Computed values

hydroxylated monoclinic ZrO2(-111), with 4.5 bridging OH per nm², intact adsorbed EtOH, coverage 0.75 per nm² by r2SCAN on r2SCAN+rVV10 geometries (remark: a bond of the surface opens) -> shift of the vacuum level by the adsorbate (relative to the adsorbate-free surface) -0.23 eV
solid V(acac)2O, molecular crystal, space group P-1, 2 formula units per primitive cell by r2SCAN+rVV10//rev-vdW-DF2 (remark: the same calculation in rev-vdW-DF2 missed its lab check on differences between like compounds) -> static sublimation energy (no vibrations) 153.9 kJ/mol, sublimation enthalpy at 298 K 148.6 kJ/mol